DFT results

aqueous Si(OH)3-OSi(OH)3 + HF reaction (Si–O cleavage, SiO2 cluster model), explicit solvation by 6 further H2O, 1 mol dm⁻³ etchant, by an associative mechanism by r2SCAN-D4/SMD//B3LYP-D4 (remark: this method missed its lab check) -> G_rel of the reactant complex (RC) at 25 °C, with the infinitely separated reactants set to zero -5.3 kJ/mol, activation free energy from the separated reactants to the first transition state (Si–F bond formation) at 25 °C 32.1 kJ/mol, G(first intermediate, adduct) − G(separated reactants) at 25 °C 14.9 kJ/mol, ΔG‡(TS2, H transfer) measured from the separated reactants at 25 °C 21.2 kJ/mol, relative free energy at 25 °C of the adduct formed as the second intermediate, with the sum of the isolated reactants set to zero 24.1 kJ/mol, ΔG‡ for Si-O bond cleavage via TS3 measured from the separated reactants at 25 °C 29.7 kJ/mol
α-Ge, substitutional cobalt impurity, at the measured lattice, charge -2, spin 3/2, about Td symmetry, nucleus: Ge with 4 Ge at 2.44 to 2.46 Å, 3.97 Å from the atom with the most spin, mean of 12 alike by HSE06 -> net unpaired spin inside the atomic Voronoi polyhedron 0.015 electrons, net s-electron spin within the atom's projector augmented-wave sphere 0.003 electrons, atomic p spin population ρp (PAW sphere) 0.004 electrons, atomic d spin population ρd (PAW sphere) 0.001 electrons
the reaction HfCp(NH)Cl3* + H* → HfCp(NH)Cl2* + HCl* on Hf/N-terminated HfN(100) by optB88-vdW//rev-vdW-DF2 (remark: the same calculation in rev-vdW-DF2 missed its lab check; only an estimate, as no saddle converged; a reactant or product has no intact minimum) -> activation barrier from reactants adsorbed at infinite separation 3.57 eV
a-HfAl2O5, reaction Hf-O + NH3 → Hf-NH2 + H-O of one molecule with one Hf-O bond, at one 1.95 Å bond picked for a low transition state, with the attacked Hf bonded to 6 O, and the leaving O to 1 Al and 1 Hf at an angle of 161° to the bond, before the molecule comes by r2SCAN+rVV10 (remark: a learned potential made the glass) -> Bader charge on Hf at the site of attack 2.63 e, atoms-in-molecules (AIM) net charge of the leaving oxygen -1.45 e
interface diffusion of Ti along the Rh(111)‖3C-SiC(111) coincidence interface (Si-terminated 3C-SiC), coincidence-site match of 4:3 surface cells, θ = 30°, SiC strain 0.7%, 0.7% by RPBE (remark: the same calculation in r2SCAN missed its lab check; an idealized interface) -> energy of Ti in the substitutional position above its ground-state configuration there 0.00 eV, relative stability of the Ti_Rh–V_Rh pair (energy above the most stable Ti state there) 1.21 eV
the aqueous cleavage of the Ga-O bond of Ga(OH)2(H2O)-OZn(OH)(H2O)2 (a cluster model of an oxide of In, Ga, Zn or Sn, such as IGZO or ITO) by OH⁻, 3 further explicit waters, etchant at 1 mol/L, hydrolysis by PBE0-D3(BJ)/SMD//B3LYP-D4 (remark: this method missed its lab check; includes the metal's uptake of water; the metal may hold too few waters; forms with a further bridge, which can be much lower, were left out) -> free energy change from the separate reactants to the Ga-O bond-breaking transition state at 25 °C -1.8 kJ/mol
bare, unpassivated (110) InAs, surface As atom (bonded to 3 In, and to Ti of the adsorbate; 0.4 Å below the adsorbate-free surface's top heavy atom) beside the adsorbed product of the step TiCl4 → TiCl3* + Cl*, surface coverage 0.64 nm⁻² by r2SCAN ΔSCF on r2SCAN+rVV10 geometries (remark: its lab check passed, but had no case like this; its calibration, in a metal, may not carry over; the product may have lower forms) -> EB(As 3d5/2) (adsorbate-free surface E_vac = 0, calibrated to one experimental line) 45.64 eV
HfB2 (P6/mmm), Re migration by the vacancy mechanism, on Hf's site, paired with a vacancy of Hf by r2SCAN -> Bader charge of Re in the lowest-energy configuration 0.56 e, magnetic moment of Re in the lowest-energy state 0 μ_B, relaxation volume in the lowest-energy state -8.9 Å³, nearest rhenium-boron separation in the lowest-energy state 2.44 Å, nearest rhenium-hafnium separation in the lowest-energy state 3.09 Å